DFT results

crystal & symmetry & system & functional & remark & result \\
\hline
amorphous HfO$_{2}$ with 6.7 OH per 100 Å² of surface & - & tetrakis(dimethylamido)hafnium adsorbed on a full inhibitor layer of trimethoxy(phenyl)silane (bound by SiPh(OMe)3 + H* → SiC8H11O2* + CH4O; 2.5 per nm²), surface cell area 1.19 nm² & r²SCAN+rVV10 & one patch of a glass that a learned potential made & shortest H···H distance between the molecule and an inhibitor 2.14 Å; h(Hf) of the precursor above the uppermost heavy atom of the unperturbed layer 1.4 Å; net Bader charge of the adsorbed molecule 0.01 e \\
amorphous SiO2 of low density & - & one triplet O2 molecule, at one cell's lowest site, centred 3.03 Å from the nearest atom of the undisturbed glass, closest contact O to O 3.07 Å & rev-vdW-DF2 on r²SCAN+rVV10 geometries & not checked against measurements; the glass is a bond-switching model; the search can miss sites where the gas takes an electron or reacts & insertion energy (from the gas phase, negative when bound) -0.21 eV \\
adsorbed AlBr(CH$_{3}$CH(CH$_{2}$)CH$_{3}$)2 on the aluminum-terminated (110) surface of Al$_{3}$Ti & - & - & rev-vdW-DF2 & some starts fell apart, so it may be short-lived & shortest Al(adsorbate)–Al(surface) bond length 2.67 Å; nearest-neighbour Al_ads–Ti_surf distance 2.86 Å; nearest-neighbour Br_ads–Al_surf distance 2.53 Å; nearest-neighbour C_ads–Al_surf distance 2.30 Å; Al–Br bond length in the adsorbate 2.64 Å; longest Al-C bond length in the adsorbate 2.20 Å \\
the aqueous equilibrium [MoF6(OH)]⁻ ⇌ [MoOF6]²⁻ + H⁺ & - & - & PBE0-D3(BJ)/SMD//B3LYP-D4 with no outer waters and a literature proton hydration energy & the same calculation in ωB97M-V/SMD missed its lab check; the method's mean absolute error on like measurements is 4.1 log units & pK_a at 25 °C -10.0 \\
α-aluminium oxide & R-3c & C–vacancy complex (C$_\text{Al}$–V$_\text{O}$), charge state +3 & DFT (r2SCAN) & - & mean Bader charge on 2 O atoms at 1.2 Å from the defect centre -1.38 e; q$_{Bader}$(O) for one atom 1.6 Å from the defect center -1.36 e; q$_{Bader}$(O) for one atom 2.5 Å from the defect center -1.67 e; mean Bader charge on 2 Al atoms at 2.8 Å from the defect centre 2.49 e; mean Bader charge on 2 O atoms at 2.8 Å from the defect centre -1.67 e; mean Bader charge on 2 O atoms at 3.1 Å from the defect centre -1.63 e \\
H_i at the (110) twin boundary in MnP-type NiSi & - & one segregated atom for every 0.68 nm² of boundary & DFT-PBEsol & not checked against measurements; the fracture surfaces are metastable & Rice-Wang ΔW$_{sep}$ per solute, no solute migration to a better surface site after cleavage (< 0 embrittling) -1.27 eV \\
amorphous In-Ga-Zn-O (In:Ga:Zn = 4:2:3) & - & O atom (bonded to 2 In and 2 Zn at 1.94 to 2.17 Å), no defects, quench #2 & r²SCAN with semicore states & such values missed their lab check; a learned potential made the glass & NQCC C_Q for ¹⁷O 3.65 MHz \\
vacancy-compensated Ga-doped Pca2₁ Hf$_{0.5}$Zr$_{0.5}$O$_{2}$, Ga on 18.8% of cation sites and vacancies on 4.69% of O sites & - & fully relaxed (zero stress), one Hf$_{13}$Zr$_{13}$Ga$_{6}$O$_{61}$ SQS realization, single ferroelectric domain, Voigt axes 1 ∥ long lattice vector and 3 ∥ P counted from fluorite & DFT (LDA) & not checked against measurements & C$_{44}$ 74 GPa; C$_{55}$ 55 GPa; C$_{66}$ 91 GPa \\
conversion of the ring species cyclo[CH$_{2}$CH$_{2}$CH$_{2}$CH$_{2}$CH$_{2}$CH$_{2}$CH$_{2}$CH$_{2}$]* to cyclo[CH$_{2}$CH$_{2}$CH$_{2}$CH$_{2}$CH$_{2}$CH$_{2}$CH$_{2}$CH]* with release of H* onto Ru(0001) & - & - & harmonic transition-state theory on optB88-vdW//rev-vdW-DF2 & the same calculation in rev-vdW-DF2 missed its lab check on barriers & base-10 logarithm of the forward reaction rate constant in s⁻¹ at 200 °C 5.5; base-10 logarithm of the forward reaction rate constant in s⁻¹ at 300 °C 6.8; base-10 logarithm of the forward reaction rate constant in s⁻¹ at 400 °C 7.7; log10 of the backward rate constant in site⁻¹ s⁻¹ at 300 °C and unit coverages 6.3; log10 of the reaction probability per gas-surface collision at 300 °C -1.5 \\
reaction cyclo[CH(SiCl$_{3}$)CHCHCHCH]* → (Cp)* + SiCl$_{3}$* on Si-terminated NbSi$_{2}$(10-12) & - & - & RPBE//rev-vdW-DF2 & not checked against measurements & reaction energy E$_{rxn}$, non-interacting separate adsorbates -0.03 eV \\
silicon (100) surface in the 2×1 reconstruction with one hydrogen atom at each end of every dimer & - & etch step (*Si)2(*SiH)Si(OCH3) + H2O(g) → (*Si)2Si(OCH3)(OH) + *SiH2 (H2O breaking the Si-Si dimer bond), cell area 1.18 nm² & transition-state theory on RPBE//r²SCAN+rVV10 & r2SCAN+rVV10 missed its lab check on barriers & log10 of the reaction rate per free site in s⁻¹ from the gas phase at 1 Torr and 25 °C -24.4; log10 of the reaction rate per free site in s⁻¹ from the gas phase at 1 Torr and 250 °C -12.9; log10 of the reaction rate per free site in s⁻¹ from the gas phase at 1 Torr and 600 °C -6.6 \\
process that consumes MoBr$_{4}$(g) and 2 H$_{2}$(g) and evolves 4 HBr(g) per atom of solid molybdenum deposited & - & - & optB88-vdW//rev-vdW-DF2 & this method missed its lab check, putting depositions too far uphill & reaction energy (electronic) 1.17 eV; thermodynamic driving force as ΔG of reaction at 200 °C, each gas at 1 bar 0.52 eV; thermodynamic driving force as ΔG of reaction at 300 °C, each gas at 1 bar 0.39 eV; thermodynamic driving force as ΔG of reaction at 400 °C, each gas at 1 bar 0.27 eV \\